| crystal | symmetry | system | theory | result |
|---|---|---|---|---|
| RuNbO₄ | Cmmm, no. 65 | +2.4% (100) biaxial strain, out-of-plane dimension fixed | DFT-PBEsol | avg. NN distance rNN 2.017 Å; minimum distance from Ru to its nearest neighbors 2.009 Å; longest Ru bond length in the first coordination shell 2.077 Å |
| Pb₆SeTe₅ | P-3m1, no. 164 | - | DFT-r2SCAN | calculated minimum direct energy gap 0.988 eV |